First-principles data

When Ta2 W1 [No. 139] is calculated with r²SCAN, the density of states N(E) averaged over approximately E<sub>F</sub> ± 0.2 eV is 0.899 states/eV per atom and the avg. Fermi velocity v<sub>F</sub> is 5.447 10⁵ m/s.